Calculated properties

At the DFT (r2SCAN) level, Ba3LaSi4 (Pmm2, no. 25) shows an energy width of the hyperbolic regime of 0.00 eV, a chroma C* of 4, a CIELAB lightness of 69, an a* value of 3, a b* (yellowness/blueness) of -2 and a minimum ħω_p over polarizations of 1.20 eV.